{"compound": "monoclinic intermetallic La4NiAl", "space_group": "No. 11", "method": "DFT-r2SCAN", "principal component of the electric field gradient at the nickel site [×10²¹ V/m²]": 5.60, "EFG asymmetry (Ni)": 0.18, "Ni quadrupolar coupling constant C_Q (absolute value) [MHz]": 21.9, "Ni NQR frequency ν_NQR (highest line) [MHz]": 11.0, "principal component of the electric field gradient at the aluminum site [×10²¹ V/m²]": -0.54, "EFG asymmetry (Al)": 0.14}
{"compound": "monoclinic Sn3AsSCl", "space_group": "No. 11", "method": "r2SCAN+rVV10", "centroid of the occupied As 4p PDOS (E_F = 0) [eV]": -3.57, "S 3p orbital occupancy per atom": 4.6, "centroid of the occupied S 3p PDOS (E_F = 0) [eV]": -4.16, "Cl 3p orbital occupancy per atom": 5.4, "centroid of the occupied Cl 3p PDOS (E_F = 0) [eV]": -4.61}
{"compound": "trigonal ordered SnI1.5Br0.5", "space_group": "No. 164", "method": "r2SCAN+rVV10", "average volume per atom [Å3/atom]": 39.2}
{"compound": "orthorhombic intermetallic BaInSn4", "space_group": "No. 71", "method": "DFT-r2SCAN", "small-sphere absorption in water over the 400–700 nm range [μm²/μm³]": 12, "small-sphere absorption in water over the 700–1350 nm range [μm²/μm³]": 3.4}
{"compound": "SrMg2Si2", "space_group": "I4/mmm", "method": "DFT-r2SCAN", "modulus of rigidity [GPa]": 43.5, "Young's modulus E [GPa]": 104, "Poisson's coefficient ν": 0.19, "ρ [g/cm3]": 2.83, "bulk modulus −V(∂P/∂V) [GPa]": 56.0, "A^U": 0.10}
{"compound": "monoclinic Li5SbO5", "space_group": "No. 12", "method": "DFT-r2SCAN", "electron effective mass along the b axis [m₀]": 0.50, "m_e* at 12° from the ab-plane normal [m₀]": 0.52, "electron effective mass at 12° from the a axis [m₀]": 0.72}
{"compound": "Li3Bi2PuSe6", "space_group": "C2/m", "method": "DFT-r2SCAN", "electron effective mass along the b axis [m₀]": 9.0, "effective mass of electrons along the crystallographic a axis [m₀]": 10, "electron effective mass perpendicular to the ab plane [m₀]": 49}
{"compound": "tetragonal Sn3O4 (tritin tetroxide)", "space_group": "No. 135", "method": "DFT-r2SCAN", "energy separation between the two highest valence bands [eV]": 0.00}
{"compound": "orthorhombic BaSrAs3 (barium strontium arsenide)", "space_group": "No. 65", "method": "r2SCAN+rVV10", "DOS(E_F) [per eV per atom]": 0.40}
{"compound": "SrMg2Ag3", "space_group": "P6/mmm", "method": "DFT-r2SCAN", "worst-axis ρ_0λ [×10⁻¹⁶ Ω m²]": 16.3}
{"compound": "orthorhombic intermetallic Ni2RuRh3", "space_group": "No. 70", "method": "DFT-r2SCAN", "principal component of the electric field gradient at the nickel site [×10²¹ V/m²]": 0.94, "EFG asymmetry (Ni)": 0.79, "Ni quadrupolar coupling constant C_Q (absolute value) [MHz]": 3.67, "Ni NQR frequency ν_NQR (highest line) [MHz]": 2.02}
{"compound": "tetragonal Pd7InBi2Te2 (palladium indium bismuth telluride)", "space_group": "No. 139", "method": "DFT-r2SCAN", "Te 5p contribution to N(E_F) in states per eV per Te atom": 0.58}
{"compound": "tetragonal K2SeI6", "space_group": "No. 87", "method": "r2SCAN+rVV10 shifted to the HSE06 gap", "theoretical onset–gap separation (E_onset − E_gap) [eV]": 0.13, "photon energy at which the direct absorption coefficient reaches 10 μm⁻¹ [eV]": 2.08, "α at 589 nm (direct transitions only) [per μm]": 11, "η_max of an ideal 0.5 μm thick solar cell (direct transitions only) [%]": 23.0}
{"compound": "Rb3Sc(PO4)2", "space_group": "P-3m1", "method": "DFT-r2SCAN", "P–O nearest-neighbor distance [Å]": 1.52, "Sc–O nearest-neighbor distance [Å]": 2.10, "Rb–O nearest-neighbor distance [Å]": 2.74}
{"compound": "triclinic RbCrSn2Cl8 (rubidium chromium tin chloride)", "space_group": "No. 2", "method": "r2SCAN+U+rVV10", "distance to the convex hull [meV atom⁻¹]": 23, "ρ [g/cm3]": 3.28, "formation energy E_f calculated with spin–orbit coupling (SOC) [eV per atom]": -1.421}
{"compound": "orthorhombic Y3Zn9Ge2 (yttrium zinc germanide)", "space_group": "No. 71", "method": "DFT-r2SCAN", "small-sphere absorption in water over the 400–700 nm range [μm²/μm³]": 13, "small-sphere absorption in water over the 700–1350 nm range [μm²/μm³]": 4.6}